Task: estimate the r2SCAN result for a neutral La-on-Al antisite in LaZnAl2Si [I4mm] (25-atom cell, from the pure elements).
Answer: defect formation energy 1.77 eV

Q: What does HSE06 give for a neutral Sb vacancy (next to 10 Ti) in Ti10ZnSb5 [C2] (32-atom cell, from the pure elements) (remark: doubtful: it includes the strain energy of another functional's geometry)?
A: The defect formation energy is 4.34 eV.

Q: What does r2SCAN give for a neutral V vacancy in VSiSb [P4/nmm] (24-atom cell, from the pure elements)?
A: The defect formation energy is 2.49 eV.

Task: estimate the HSE06 result for the neutral point defect V_Si in Ge₃Si [R-3] (Si-rich case, periodic cell with 64 atoms) (remark: doubtful: it includes the strain energy of another functional's geometry).
Answer: defect formation energy 1.21 eV

Q: What does PBEsol give for the neutral point defect V_Cs in Cs₂PbCl₂At₂ [I4/mmm] (35-atom cell, μi = μi(pure element))?
A: The defect formation energy is 3.90 eV.

Task: estimate the PBEsol result for the neutral point defect Cᵢ in Ti₂CSi MAX phase (32-atom cell, μi = μi(pure element)).
Answer: defect formation energy 0.94 eV

Task: estimate the r2SCAN result for the neutral point defect V_Ga (site 5 of 5) in Y₂PdGa₇ [P-4m2] (30-atom cell, μi = μi(pure element)) (remark: doubtful: a label or description may not fit the structure that was computed).
Answer: defect formation energy 0.00 eV

Task: estimate the r2SCAN result for the neutral point defect V_Ni in LiScNiSi [F-43m] (32-atom cell, μi = μi(pure element)).
Answer: defect formation energy 1.96 eV

Q: What does r2SCAN+SOC give for the neutral point defect V_Au (5-fold site) in Ca₃Au₄Zn₇ [P-1] (28-atom cell, μi = μi(pure element)) (remark: doubtful: it includes the strain energy of another functional's geometry)?
A: The defect formation energy is 1.97 eV.

Q: What does PET-OMat-S (machine-learned potential) give for the neutral point defect V_Au in Y₃RuAu₂ [P4/mmm] (24-atom cell, μi = μi(pure element))?
A: The defect formation energy is 1.97 eV.

Q: What does SCAN give for a neutral Ge-on-Ti antisite (site 3 of 3) in Ti3GeO8 [P2] (24-atom cell, from the pure elements) (remark: doubtful: it includes the strain energy of another functional's geometry)?
A: The defect formation energy is 4.88 eV.

Q: What does HSE06 give for the neutral point defect Zn_Sc (8-fold site) in Sc₄Zn₃Al [R-3m] (32-atom cell, μi = μi(pure element)) (remark: doubtful: it includes the strain energy of another functional's geometry)?
A: The defect formation energy is 0.95 eV.

Q: What does r2SCAN give for the neutral point defect V_Zn in Sc₄ZnS₂ [Cmcm] (28-atom cell, μi = μi(pure element))?
A: The defect formation energy is 1.70 eV.

Task: estimate the MS-B86bl result for neutral antisite vanadium on the gallium sublattice (site 2 of 2) in V₁₂Ga₃Sn [Pmmm] (32-atom cell, μi = μi(pure element)) (remark: doubtful: it includes the strain energy of another functional's geometry).
Answer: defect formation energy 0.50 eV

Task: estimate the PBEsol result for the neutral point defect V_Co (next to 4 Co, 6 Cu and 2 Ni) in Co₃NiCu₄ [Amm2] (32-atom cell, μi = μi(pure element)).
Answer: defect formation energy 1.39 eV

Task: estimate the MACE-MPA-0+D3(BJ) (machine-learned potential) result for a neutral N vacancy (next to 6 Sc) in YSc4AlN6 [Pm] (24-atom cell, from the pure elements).
Answer: defect formation energy 3.80 eV

Task: estimate the r2SCAN+D3(BJ) result for the neutral point defect S_Sn (site 2 of 2) in Nb₂Sn₂S₇Se [P3m1] (36-atom cell, μi = μi(pure element)).
Answer: defect formation energy 2.98 eV

Task: estimate the rev-vdW-DF2 result for the neutral point defect V_Bi in Bi₂InSe₄Cl [C2/m] (24-atom cell, μi = μi(pure element)) (remark: doubtful: it includes the strain energy of another functional's geometry).
Answer: defect formation energy 3.41 eV

Q: What does LDA give for a neutral Zn-on-Si antisite in Y3PdZn3Si2 [P31m] (27-atom cell, from the pure elements) (remark: doubtful: it includes the strain energy of another functional's geometry)?
A: The defect formation energy is 1.05 eV.

Task: estimate the PBEsol result for the neutral point defect V_Se in LaAgOSe [P4/nmm] (32-atom cell, μi = μi(pure element)).
Answer: defect formation energy 2.09 eV

Q: What does PBEsol give for the neutral point defect Nᵢ in MgAuCu₂ [P4/mmm] (32-atom cell, μi = μi(pure element))?
A: The defect formation energy is 0.68 eV.

Task: estimate the PBEsol result for the neutral point defect V_Sb in Ca₃SbBr₃ [Pm-3m] (28-atom cell, μi = μi(pure element)).
Answer: defect formation energy 3.73 eV

Q: What does PBEsol give for the neutral point defect V_W (14-fold site) in W₈Cr [I4/mmm] (W-rich case, periodic cell with 27 atoms) (remark: doubtful)?
A: The defect formation energy is 3.49 eV.

Task: estimate the SOGGA result for a neutral Ir vacancy in IrCuIn4 [P4/mmm] (24-atom cell, from the pure elements) (remark: doubtful: it includes the strain energy of another functional's geometry).
Answer: defect formation energy 0.86 eV

Task: estimate the PET-MAD-S 1.6+D3(BJ) (machine-learned potential) result for the neutral point defect V_Sn (site 1 of 5) in Sn₅S₆Se₄ [P3m1] (45-atom cell, μi = μi(pure element)).
Answer: defect formation energy 5.59 eV

Task: estimate the MACE-MPA-0 (machine-learned potential) result for the neutral point defect V_Ga (site 2 of 3) in InGa₂P₃ [P2] (24-atom cell, μi = μi(pure element)).
Answer: defect formation energy 2.80 eV

Q: What does PBEsol give for the neutral point defect Ga_Al (site 3 of 3) in GaAl₅P₆ [P-4m2] (48-atom cell, μi = μi(pure element))?
A: The defect formation energy is 0.35 eV.

Task: estimate the MACE-MPA-0+D3(BJ) (machine-learned potential) result for the neutral point defect V_O (site 3 of 4) in MgZn₇O₈ [C2] (32-atom cell, μi = μi(pure element)).
Answer: defect formation energy 4.78 eV

Q: What does PBEsol give for the neutral point defect V_Ru in ZrRuAu₂ [P4/mmm] (32-atom cell, μi = μi(pure element))?
A: The defect formation energy is 1.54 eV.

Task: estimate the HSE06 result for a neutral Pd vacancy (next to 2 Ag, 8 Pd and 2 Pt) in PtPd6Ag [P4/mmm] (32-atom cell, from the pure elements) (remark: doubtful: it includes the strain energy of another functional's geometry).
Answer: defect formation energy 1.06 eV

Task: estimate the PBEsol result for the neutral point defect V_Ge in Sn₂GeSi [P6₃mc] (32-atom cell, μi = μi(pure element)).
Answer: defect formation energy -0.03 eV

Q: What does r2SCAN+rVV10 give for the neutral point defect V_Fe in CaFe₄Al₈ [I4/mmm] (26-atom cell, μi = μi(pure element)) (remark: doubtful: it includes the strain energy of another functional's geometry)?
A: The defect formation energy is 1.92 eV.